Computed values

Calculations on a C atom (in C4H12N, which has no bond to the surface; bonded to 3 H and C; 2.0 Å below the adsorbate-free surface's top heavy atom) of reacted HNEt2 (turned into C4H12N (with H from the slab, with no bond to the surface)) on amorphous SiO2 with 4.1 OH per nm² (coverage 0.69 per nm²) with r2SCAN+rVV10 (remark: one small patch, and a learned potential made the glass; the surface is metastable, as it has a lower form; other products may be lower) yield a d_C-H of 1.09 Å and a bond length d(C-C) of 1.51 Å.

With r2SCAN+rVV10, we obtain for a C atom (in C5H9N2, which has no bond to the surface; bonded to 3 H and N; one of 2 alike) of reacted 1,3-dimethylimidazol-2-ylidene (turned into C5H9N2 (with H from the slab, with no bond to the surface)) on (111) surface of TiN with a full oxygen overlayer where the next nitrogen layer would lie and hydrogen on every third oxygen atom (coverage 1.08 per nm²) (remark: an idealized termination; other products may be lower) a d_C-H of 1.09 Å, a d_C-N of 1.45 Å and a height above the topmost non-hydrogen atom of the adsorbate-free surface of 2.5 Å.

With r2SCAN+rVV10, we obtain for a C atom (bonded to 3 H and C; the higher in binding energy of 2 such) of intact adsorbed iPrOH on amorphous HfO2 surface at a coverage of 6.7 OH per nm² (coverage 0.84 per nm²) (remark: one small patch, and a learned potential made the glass) a d_C-H of 1.09 Å, a bond length d(C-C) of 1.51 Å and a height above the topmost non-hydrogen atom of the adsorbate-free surface of -0.3 Å.

Calculations on a C atom (in CHO2; bonded to H and 2 O) of reacted HCOOH (split into CHO2 (on Mo) and H (on O)) on Mo(110)-(2×1)-O (θ = 1/2, 3-fold hollow sites) (coverage 0.89 per nm²) with r2SCAN+rVV10 (remark: other products may be lower) yield a d_C-H of 1.10 Å, a minimum C–O bond length of 1.25 Å, a largest bonded C–O distance of 1.27 Å and a height above the topmost non-hydrogen atom of the adsorbate-free surface of 1.5 Å.

With r2SCAN+rVV10, we obtain for a C atom (bonded to 3 H and Au; one of 3 alike) of gaseous trimethyl(trimethylphosphine)gold (AuMe3(PMe3)) (isolated molecule) a d_C-H of 1.09 Å and a d_C-Au of 2.12 Å.

With r2SCAN+rVV10, we obtain for a C atom (bonded to 3 H and C) of intact adsorbed HNEtMe on clean Si(100)-p(2×2) with buckled dimers (coverage 0.85 per nm²) a d_C-H of 1.09 Å, a bond length d(C-C) of 1.51 Å and a height above the topmost non-hydrogen atom of the adsorbate-free surface of 2.7 Å.

With r2SCAN+rVV10, we obtain for a C atom (in C2H5Zn; bonded to 3 H and C) of the adsorbed product of the step O-H* + ZnEt2 → O-ZnEt* + C2H6 on hydroxylated α-Al2O3(0001), with 15.3 bridging OH per nm² (coverage 0.73 per nm²) (remark: the product may have lower forms) a d_C-H of 1.10 Å, a bond length d(C-C) of 1.53 Å and a height above the topmost non-hydrogen atom of the adsorbate-free surface of 3.3 Å.

Calculations on a C atom (in C3H9Si; bonded to 3 H and Si; one of 3 alike) of reacted SiMe3Cl (split into C3H9Si (on O) and Cl (on In)) on amorphous InGaZnO4 with 6.9 OH per nm² (coverage 0.86 per nm²) with r2SCAN+rVV10 (remark: one small patch, and a learned potential made the glass; the surface is metastable, as it has a lower form; other products may be lower) yield a d_C-H of 1.09 Å, a d_C-Si of 1.86 Å and a height above the topmost non-hydrogen atom of the adsorbate-free surface of 2.9 Å.

With r2SCAN+rVV10, we obtain for a C atom (bonded to H, N and 2 C; one of 2 alike) of intact adsorbed SiH3(NiPr2) on bare NiSi(010), in the setting Pnma, whose b is the shortest axis (coverage 0.89 per nm²) (remark: the thin slab distorts; the surface is metastable, as it has a lower form) a d_C-H of 1.09 Å, a d_C-N of 1.52 Å, a bond length d(C-C) of 1.52 Å and a height above the topmost non-hydrogen atom of the adsorbate-free surface of 2.8 Å.

Calculations on a C atom (bonded to H, O and C, and to Ru of the surface) of intact adsorbed benzaldehyde on Ru(0001) with one hcp-bound O atom per four top-layer Ru atoms (2×2 periodicity) (coverage 0.99 per nm²) with r2SCAN+rVV10 (remark: a bond of the surface opens) yield a d_C-H of 1.09 Å, a d_C-O of 1.32 Å, a bond length d(C-C) of 1.44 Å, a r(C_ads–Ru_surf) of 2.35 Å and a height above the topmost non-hydrogen atom of the adsorbate-free surface of 1.0 Å.